Calculated properties

[r²SCAN + SOC] TiV₂Sb (P4₂/mmc): magnetic anisotropy constant = 0.13 MJ/m³, magnetic anisotropy energy = 0.026 meV per magnetic atom
[r2SCAN] MgAg₆Ga₈ (R3̄): colour CIELAB (L*) = 90, colour CIELAB (a*) = -1, colour CIELAB (b*) = -1, colour CIELAB (C*) = 1